First-principles data

La₂AuCuSe₄ (space group Pma2) by PBEsol => length of lattice vector a 7.696 angstrom, b-axis lattice constant 7.589 angstrom, lattice parameter c 6.402 angstrom, calculated density 7.588 g/cc, average distance from each atom to its closest neighbor 2.600 angstrom, distance from selenium to the closest atom in its first coordination shell 2.401 angstrom
β-Ga₂O₃ (space group C2/m), +3% biaxial strain in the (001) plane by PBE => length of lattice vector a 12.84 angstrom, b-axis lattice constant 3.180 angstrom, lattice parameter c 5.807 angstrom, calculated density 5.416 g/cc, average distance from each atom to its closest neighbor 1.904 angstrom, distance from gallium to the closest atom in its first coordination shell 1.864 angstrom; vs experiment: Ga2O3 (C2/m): a = 4.982, c = 13.433 Å (298 K, on the paper's own axes); unstrained Ga2O3 (β, C2/m): density 5.9 g/cm³
La2ScInO6 (space group P21/c), -1.2% biaxial strain in the (001) plane by PBEsol => length of lattice vector a 5.600 angstrom, b-axis lattice constant 5.783 angstrom, lattice parameter c 9.956 angstrom, calculated density 6.651 g/cc, average distance from each atom to its closest neighbor 2.141 angstrom, distance from indium to the closest atom in its first coordination shell 2.140 angstrom
cubic LaAlO3 (space group Pm-3m), -1.5% uniaxial strain along [111] by PBEsol => length of lattice vector a 3.760 angstrom, calculated density 6.683 g/cc, average distance from each atom to its closest neighbor 2.033 angstrom, distance from oxygen to the closest atom in its first coordination shell 1.880 angstrom, d_max from O to its first coordination shell 1.880 angstrom, mean strain normal to the load axis 0.303 %; vs experiment: unstrained LaAlO3 (E2_1 (perovskite type), Pm-3m): a = 3.79 Å; unstrained LaAlO3 (pseudocubic perovskite, R-3c): density 6.51 g/cm³ (single crystal, 298 K)
ZrNbN2 (space group P4/mmm), -3.6% biaxial strain in the (110) plane by PBE => length of lattice vector a 3.153 angstrom, lattice parameter c 4.353 angstrom, calculated density 8.150 g/cc, average distance from each atom to its closest neighbor 2.170 angstrom, distance from nitrogen to the closest atom in its first coordination shell 2.170 angstrom, d_max from N to its first coordination shell 2.288 angstrom
WSeS (space group P3̄m1), -1.2% uniaxial strain along [1-100] by PBE+D3(BJ) => length of lattice vector a 3.187 angstrom, lattice parameter c 24.98 angstrom, calculated density 8.847 g/cc, average distance from each atom to its closest neighbor 2.464 angstrom, distance from sulfur to the closest atom in its first coordination shell 2.410 angstrom, d_max from S to its first coordination shell 2.421 angstrom
FePtGa₂ (space group P4/mmm) by PBEsol => length of lattice vector a 2.976 angstrom, lattice parameter c 5.872 angstrom, calculated density 12.46 g/cc, average distance from each atom to its closest neighbor 2.525 angstrom
NbZrCN (space group P4/mmm), at 16 GPa by PBEsol => length of lattice vector a 3.119 angstrom, lattice parameter c 4.453 angstrom, calculated density 8.058 g/cc, average distance from each atom to its closest neighbor 2.205 angstrom, distance from zirconium to the closest atom in its first coordination shell 2.205 angstrom, d_max from Zr to its first coordination shell 2.227 angstrom
WMo (space group Cmmm) by PBE => length of lattice vector a 3.175 angstrom, b-axis lattice constant 4.501 angstrom, lattice parameter c 4.476 angstrom, calculated density 14.53 g/cc, average distance from each atom to its closest neighbor 2.744 angstrom, distance from molybdenum to the closest atom in its first coordination shell 2.744 angstrom
Pd₂Si (space group P6₃/mmc) by r²SCAN => length of lattice vector a 4.163 angstrom, lattice parameter c 5.659 angstrom, calculated density 9.423 g/cc, average distance from each atom to its closest neighbor 2.532 angstrom; vs experiment: Pd2Si (P-62m): density 9.59 g/cm³
Y₂TaNbO₈ (space group C2) by PBE => length of lattice vector a 7.046 angstrom, b-axis lattice constant 11.05 angstrom, lattice parameter c 5.094 angstrom, calculated density 6.432 g/cc, average distance from each atom to its closest neighbor 1.964 angstrom, cell angle beta (conventional cell) 131.0 degrees
MgMn₄Ge (space group Pmc2₁) by PBE => length of lattice vector a 3.977 angstrom, b-axis lattice constant 7.818 angstrom, lattice parameter c 5.315 angstrom
CoPdSi2 (space group P21), -1.5% uniaxial strain along [010] by PBEsol => length of lattice vector a 4.616 angstrom, b-axis lattice constant 4.543 angstrom, lattice parameter c 4.632 angstrom, calculated density 7.577 g/cc, average distance from each atom to its closest neighbor 2.372 angstrom, distance from silicon to the closest atom in its first coordination shell 2.336 angstrom
NaNbO₃ (space group R3m), +0.8% biaxial strain in the (0001) plane by r²SCAN => length of lattice vector a 5.626 angstrom, lattice parameter c 6.867 angstrom, calculated density 4.337 g/cc, average distance from each atom to its closest neighbor 2.013 angstrom, distance from oxygen to the closest atom in its first coordination shell 1.886 angstrom, d_max from O to its first coordination shell 2.105 angstrom; vs experiment: unstrained NaNbO3 (orthorhombic, Pbcm): density 4.55 g/cm³
Na₂Mn₃Ge₅O₁₄ (space group P1̄) by PBE+U => length of lattice vector a 6.127 angstrom, b-axis lattice constant 7.124 angstrom, lattice parameter c 7.909 angstrom
PbTiO₃ (space group P4mm), +2.4% biaxial strain in the (001) plane by LDA => length of lattice vector a 3.958 angstrom, lattice parameter c 3.909 angstrom, calculated density 8.220 g/cc, average distance from each atom to its closest neighbor 2.023 angstrom, distance from oxygen to the closest atom in its first coordination shell 1.800 angstrom, d_max from O to its first coordination shell 1.990 angstrom; vs experiment: unstrained PbTiO3 (P4mm): density 7.9 g/cm³ (single crystal); unstrained PbTiO3 (tetragonal perovskite, P4mm): a = 3.902, c = 4.143 Å
ferroelectric LiTaO3 (space group R3c), -1% biaxial strain in the (0001) plane by PBE => length of lattice vector a 5.141 angstrom, lattice parameter c 14.01 angstrom, calculated density 7.327 g/cc, average distance from each atom to its closest neighbor 1.947 angstrom, distance from lithium to the closest atom in its first coordination shell 2.034 angstrom, d_max from Li to its first coordination shell 2.299 angstrom; vs experiment: unstrained LiTaO3 (R3c): a = 5.151, c = 13.773 Å (single crystal, 298 K, near-stoichiometric composition); unstrained LiTaO3 (trigonal, R3c): density 7.45 g/cm³ (single crystal, 298 K)
La2Ni5Cu5 (space group Pmmm) by PBE => length of lattice vector a 3.970 angstrom, b-axis lattice constant 5.129 angstrom, lattice parameter c 8.851 angstrom
CsCoCl₃ (space group P6₃/mmc), at 1 GPa by PBE => length of lattice vector a 7.226 angstrom, lattice parameter c 5.869 angstrom, calculated density 3.732 g/cc, average distance from each atom to its closest neighbor 2.664 angstrom, average Co-site bond length (6 nearest neighbors) 2.426 angstrom; vs experiment: CsCoCl3 (hexagonal, CsNiCl3 type, P63/mmc) at ambient pressure: a = 7.19, c = 6.03 Å
Tl₃AsSe₂S (space group Cm), at 8 GPa by PBEsol => length of lattice vector a 6.871 angstrom, b-axis lattice constant 9.001 angstrom, lattice parameter c 5.737 angstrom, calculated density 9.221 g/cc, average distance from each atom to its closest neighbor 2.587 angstrom
GaAs (space group P6₃/mmc), at 1.5 GPa by rev-vdW-DF2 => length of lattice vector a 4.105 angstrom, calculated density 5.029 g/cc, average distance from each atom to its closest neighbor 2.370 angstrom, average As-site bond length (3 nearest neighbors) 2.370 angstrom; vs experiment: GaAs (cubic, F-43m) at ambient pressure: density 5.32 g/cm³ (298 K)
Zn6S2Se3Te (space group P3m1) by PBEsol => length of lattice vector a 3.961 angstrom, lattice parameter c 19.54 angstrom, calculated density 5.134 g/cc, average distance from each atom to its closest neighbor 2.394 angstrom, distance from zinc to the closest atom in its first coordination shell 2.303 angstrom, d_max from Zn to its first coordination shell 2.616 angstrom
Zr₂NbO₆ (space group P3̄m1), +2% biaxial strain in the (0001) plane by PBE => length of lattice vector a 3.654 angstrom, lattice parameter c 8.550 angstrom, calculated density 6.239 g/cc, average distance from each atom to its closest neighbor 2.166 angstrom, distance from niobium to the closest atom in its first coordination shell 2.118 angstrom, d_max from Nb to its first coordination shell 2.200 angstrom
FeCoPtNi (space group Pm), -0.75% uniaxial strain along [100] by PBEsol => length of lattice vector a 6.942 angstrom, b-axis lattice constant 2.620 angstrom, lattice parameter c 8.587 angstrom, calculated density 12.85 g/cc, average distance from each atom to its closest neighbor 2.480 angstrom, distance from cobalt to the closest atom in its first coordination shell 2.456 angstrom